Within DFT-r2SCAN, the (110) surface of AgZn4 (space group C2/m) (10.5 Å film) is found to have a mean nearest-neighbor separation of 2.606 Å, an extent of the slab's atomic coordinates along the surface normal of 9.296 Å and a shortest interatomic contact of 2.538 Å.
Within PET-OMAD-S (machine-learned potential), Bi substituting for Te (site 1 of 3) in Pb8Se3Te5 (space group P2/m) (1 in 10) is found to have an energy of substitution of 1.2 eV.
Within DFT-r2SCAN, AuO (space group C2/c) is found to have an a of 13.05 Å, a unit cell dimension b of 3.822 Å, a lattice parameter c of 5.617 Å, a ρ of 11.03 g/cm3, a mean nearest-neighbor separation of 2.022 Å and an average distance between Au and its 2 nearest neighbours of 2.023 Å.
Within HISS, the (10-11) facet of Sn4CuNi2 (space group R-3m) (10.7 Å film) is found to have an electron work function of 4.5 eV.